Calculated properties

Crystal	Symmetry	System	Method	Remark	Result
2H-molybdenum diselenide	-	I dopant on a Se site	DD-RSH-CAM	this method missed its lab check	highest stable charge q 1 e
orthorhombic antimony triselenide	-	Be dopant on a Sb site, on the 4c site with 6 Se neighbours at a mean 2.95 Å	HSE06	not checked against measurements	highest stable charge q 1 e; q_min (lowest stable charge state) -1 e
ordered Ga0.25Al0.75P	P-43m	Ta interstitial, an ordered alloy	DD-RSH-CAM	a lower state may be missing; a charge may not be stable; this method missed its lab check	highest stable charge q 3 e; q_min (lowest stable charge state) -1 e
ferroelectric lithium niobate	-	Fe dopant on a Nb site	r2SCAN with HSE06 band edges	a further charge may be stable; this method missed its lab check	highest stable charge q 6 e; q_min (lowest stable charge state) -3 e
molybdite (molybdenum(VI) oxide)	-	Cu interstitial	HSE06	a lower state may be missing; a charge may not be stable; a further charge may be stable; this method missed its lab check	highest stable charge q 3 e
cubic STO	-	Ag dopant on a Sr site	r2SCAN with HSE06 band edges	a further charge may be stable; this method missed its lab check	highest stable charge q 3 e; q_min (lowest stable charge state) -1 e
ordered In0.5Al0.5P	P-4m2	Ta dopant on an In site	DD-RSH-CAM	-	highest stable charge q 2 e
Zn4SeS3	P-43m	Sn on Zn's site, an ordered alloy	HSE06	-	highest stable charge q 2 e; q_min (lowest stable charge state) 0.00 e
rhombohedral bismuth telluride	-	Ca dopant on a Bi site	r2SCAN+rVV10 with HSE06 band edges	this method missed its lab check	highest stable charge q 0.00 e; q_min (lowest stable charge state) -1 e
alpha-TeO2	P41212	Ba on Te's site	r2SCAN with HSE06 band edges	a further charge may be stable	highest stable charge q 0.00 e; q_min (lowest stable charge state) -2 e
Bi3SbTe6	R-3m	Li interstitial, an ordered alloy	r2SCAN+rVV10 with HSE06 band edges	a lower state may be missing; this method missed its lab check	highest stable charge q 1 e; q_min (lowest stable charge state) 0.00 e
zinc-blende ZnSe	F-43m	B on Se's site	r2SCAN with HSE06 band edges	a further charge may be stable	highest stable charge q 3 e
stibnite antimony sulfide	Pnma	Zr dopant on a Sb site, on the 4c site with 5 S neighbours at a mean 2.70 Å	DD-RSH-CAM	a lower state may be missing; this method missed its lab check	highest stable charge q 1 e; q_min (lowest stable charge state) -1 e
zinc-blende CdTe	F-43m	Zr on Cd's site	HSE06	a further charge may be stable	highest stable charge q 2 e; q_min (lowest stable charge state) 0.00 e
hexagonal indium nitride	-	Rh dopant on an In site	HSE06	this method missed its lab check	highest stable charge q 2 e; q_min (lowest stable charge state) 0.00 e
zinc-blende indium arsenide	F-43m	Ni interstitial	HSE06	a lower state may be missing; a further charge may be stable; this method missed its lab check	highest stable charge q 1 e; q_min (lowest stable charge state) 0.00 e